Computed values

When PtSe2 in R-3m is calculated with r2SCAN+D4, the maximum zone-center phonon frequency without the nonanalytic correction is 230 cm-1.
When triclinic BiSbCl4 in P1 is calculated with r2SCAN+rVV10, the theoretical direct gap Eg^dir is 1.85 eV.
When BeSnF4 in P21 is calculated with r2SCAN, the high-frequency dielectric constant is 2.52, the wavenumber of the lowest optical phonon at the Γ point is 47 cm-1 and the highest zone-centre vibrational frequency including the LO shift is 925 cm-1.
We ran r2SCAN on KCuSn4Te5 in I-4 and found that its formation energy per atom is -0.34 eV atom⁻¹.
When rhombohedral Sc2W2AlC2N in R-3m is calculated with r2SCAN, the formation energy per atom is -0.82 eV atom⁻¹.
When Mg9Se8I2 in R-3m is calculated with r2SCAN, the clamped-ion permittivity ε∞ computed with the r2SCAN functional is 5.39.
We ran r2SCAN on trigonal HfCu2P2 in P-3m1 and found that its compression modulus is 141 GPa.
When rhombohedral KBS2 in R-3c is calculated with HSE06, the theoretical Eg is 3.72 eV.
We ran r2SCAN on rhombohedral CaC6 in R-3m and found that its total magnetic moment per atom is 0.00 μB per atom.
We ran the Bethe-Salpeter equation (on r2SCAN's bands) on tetragonal Li2B4O7 in I41cd (gap: G0W0) and found that its BSE binding energy of the lowest singlet exciton is 1.274 eV, its splitting between the lowest singlet and the lowest bright exciton is 79 meV, its E(first non-dark singlet) − E(S1) is 0.000 meV, its first bright exciton's total oscillator strength is 0.84 per nm³, its first bright exciton's oscillator strength in its most strongly absorbed polarisation is 1.3 per nm³ and its singlet–triplet exchange splitting of the lowest exciton is 501.6 meV.
When cubic Tl2PtCl6 in Fm-3m is calculated with the Bethe-Salpeter equation (on r2SCAN's bands), the BSE binding energy of the lowest singlet exciton is 0.996 eV and the singlet–triplet exchange splitting of the lowest exciton is 308.2 meV.
When hexagonal AlRhO3 in P63/mmc is calculated with G0W0@r2SCAN, the minimum direct G0W0 band gap (r2SCAN starting point) is 3.56 eV and the r2SCAN-based G0W0 direct–fundamental gap difference is 0.07 eV.